PbPdIrO6 (P-31c) by r²SCAN => me* (∥ ab) 10 m0
ZnRhAcCa (Amm2) by r²SCAN => mean atoms-in-molecules (AIM) charge on Ca 1.32 e, mean atoms-in-molecules (AIM) charge on Ac 1.33 e, mean atoms-in-molecules (AIM) charge on Rh -1.71 e, mean atoms-in-molecules (AIM) charge on Zn -0.94 e
CrFeCoAl (F-43m) by r²SCAN => site-projected magnetic moment of Cr 2.26 μB, site-projected magnetic moment of Fe -1.71 μB, site-projected magnetic moment of Co 1.39 μB, site-projected magnetic moment of Al -0.03 μB
Sn3PtIr2Y3 (P-62m) by r²SCAN => interband part of Im ε(ω) at a photon energy of 0.5 eV 51, interband part of Im ε(ω) at a photon energy of 0.75 eV 18, interband part of Im ε(ω) at a photon energy of 1 eV 8.5, interband part of Im ε(ω) at a photon energy of 1.25 eV 17, interband part of Im ε(ω) at a photon energy of 1.5 eV 25, interband part of Im ε(ω) at a photon energy of 2 eV 17
Ni2CoSi (P21/m) by r²SCAN => ⟨V_Bader⟩(Ni) 10.6 Å³, ⟨V_Bader⟩(Co) 10.7 Å³, ⟨V_Bader⟩(Si) 10.6 Å³
UCrLiSe4 (Imma) by r²SCAN => DOS-weighted average of E − EF over occupied Se 4p states -3.03 eV
CoTa (Pnma) by r²SCAN => mean atoms-in-molecules (AIM) charge on Ta 1.06 e, mean atoms-in-molecules (AIM) charge on Co -1.06 e
AlAm3O6 (Cmc21) by r²SCAN => energy above the ground-state hull 20 meV atom⁻¹, cohesive energy of the solid 5.99 eV atom⁻¹, theoretical density 9.87 g/cm3, heat of formation with spin-orbit effects included -3.284 eV atom⁻¹
Ba4CaTe5 (R-3m) by r2SCAN+rVV10 => distance between the nearest calcium and tellurium atoms 3.28 Å, distance between the nearest barium and tellurium atoms 3.49 Å
gamma-AlBaF5 by r²SCAN => elastic stiffness constant C46 3.6 GPa
ZrCoPtIn (F-43m) by r²SCAN => log-log slope of magnetic moment versus volume 0.47, hydrostatic bulk modulus 160 GPa
Sn3PdRh4Sr2 (P-4m2) by r²SCAN => g(EF) 0.40 per eV per atom
Rb2Sn3Cl8 (C2/m) by r2SCAN+rVV10 => E_form -1.51 eV atom⁻¹
MnKPO4 (P-1) by r2SCAN+U shifted to the HSE06 gap => direct absorption edge (α = 1 μm⁻¹) 5.60 eV, calculated E_onset − Eg 0.85 eV, direct absorption edge (α = 10 μm⁻¹) 7.01 eV, linear absorption coefficient (direct transitions, 589 nm) 0.00 per μm, photovoltaic efficiency limit of a 0.5 μm film from direct optical transitions 0.0 %
Zn3NiZr4 (P4/mmm) by r²SCAN => g(EF) 0.48 per eV per atom
Cu5Mg7Ca (Imm2) by r²SCAN => volume 17.7 Å3/atom
La2O2ICl (P4mm) by r²SCAN => La 5d orbital occupancy per atom 1.2, barycentre of the filled part of the La 5d band referenced to the valence band edge Ev -2.40 eV, La 4f orbital occupancy per atom 0.2, barycentre of the filled part of the La 4f band referenced to the valence band edge Ev -1.54 eV, O 2p orbital occupancy per atom 4.7, barycentre of the filled part of the O 2p band referenced to the valence band edge Ev -1.90 eV
Ag3HBr4 (P21) by r2SCAN+rVV10 => E_form -0.34 eV atom⁻¹
Na2Te2O7 (Imma) by r²SCAN => energy separation ΔE to the next valence band 0.05 eV
BaNi2Ge2 (C2/m) by r²SCAN => interband part of Im ε(ω) at a photon energy of 3 eV 8.1, interband part of Im ε(ω) at a photon energy of 5 eV 6.7
Au2Na3KP2 (Pm) by r²SCAN => electron DOS effective mass 0.32 m0, effective density of states at the conduction band edge at 300 K 4.6e+18 cm^-3, spacing of the two lowest CBs 0.73 eV, effective mass of a hole (m*h) 0.99 m0, hole DOS mass mdh 0.97 m0, effective DOS Nv (T = 300 K) 2.4e+19 cm^-3
YZrSi (P4/nmm) by r²SCAN => E_form -0.72 eV atom⁻¹
ScMn2Tl3Se6 (C2/m) by r²SCAN => density of states at the Fermi level with spin-orbit coupling 0.38 per eV per atom
C11H17NO3S (P-1) by r2SCAN+rVV10 shifted to the HSE06 gap => direct absorption edge (α = 1 μm⁻¹) 5.11 eV, calculated E_onset − Eg 0.00 eV, direct absorption edge (α = 10 μm⁻¹) 5.11 eV, linear absorption coefficient (direct transitions, 589 nm) 0.00 per μm, photovoltaic efficiency limit of a 0.5 μm film from direct optical transitions 0.0 %